{"compound": "BaSn2Te3", "space_group": "P-3m1", "system": "in the SrSn2Te3 lattice", "method": "TM", "remark": "doubtful: the cell isn't fully relaxed", "calculated smallest direct gap [eV]": 0.620}
{"compound": "NaH2N", "space_group": "P-421m", "method": "DD-RSH-CAM", "calculated smallest direct gap [eV]": 6.120}